Calculated properties

When the elementary step H₂(ads) + F(ads) → HF(ads) + H(ads) on Mo(110) is calculated with optB88-vdW//rev-vdW-DF2 (remark: the same calculation in rev-vdW-DF2 missed its lab check; probably too high; only an estimate, as no saddle converged), the activation barrier from the separately adsorbed reactants is 0.79 eV.
We ran rev-vdW-DF2 on *RuCl₂ + *H → *RuCl + *HCl on Ru(0001) (remark: this method missed its lab check; only an estimate, as no saddle converged) and found that its activation barrier from the separately adsorbed reactants is 1.82 eV.
We ran rev-vdW-DF2 on CH₃OH* + Cl* → CH₃O* + HCl* on Ir(111) (7.8 Cl/nm² precoverage) (lateral cell area: 1.03 nm²) (remark: this method missed its lab check on clean surfaces' barriers; the layer rearranges into a higher form than its reference, and a lower one may exist; the barrier may be too high, as the path starts above the reactants' lowest state; the search may have missed a lower arrangement of the layer) and found that its activation barrier from the separately adsorbed reactants is 1.27 eV and its reverse activation barrier from the separately adsorbed products is 0.26 eV.
We ran r2SCAN+rVV10//rev-vdW-DF2 on the reaction between the adsorbates Ti(N(CH₃)₂)2Cl₂ and Al(CH₃)₃ that leaves Ti(N(CH₃)₂)2Cl and Al(CH₃)₃Cl bound to the aluminum-terminated (110) face of gamma-TiAl (remark: the same calculation in rev-vdW-DF2 missed its lab check; the saddle is only one stage's, and another may be higher; DFT didn't follow the whole path; the slab's lower magnetic state isn't used) and found that its activation barrier from the separately adsorbed reactants is 1.07 eV.
When the reaction Al(CH3)3* + RhCl3* → Al(CH3)3Cl* + RhCl2* on Rh(111) is calculated with r2SCAN+rVV10//rev-vdW-DF2 (remark: the same calculation in rev-vdW-DF2 missed its lab check; close to its periodic image, so may depend on the cell's size; only an estimate, as no saddle converged; the slab's lower magnetic state isn't used; further bonds break past the saddle; the top lies below the separated reactants or products), the activation barrier from the separately adsorbed reactants is 0.56 eV.